* Sc5CoZn4 (P4/mmm): r²SCAN states at the Fermi level per eV per atom of its element (Sc 3d) 0.92, states at the Fermi level per eV per atom of its element (Co 3d) 0.18, states at the Fermi level per eV per atom of its element (Zn 3d) 0.018
* Au7Ag4Pd (P-1, no. 2): r²SCAN volume 17.2 Å³/atom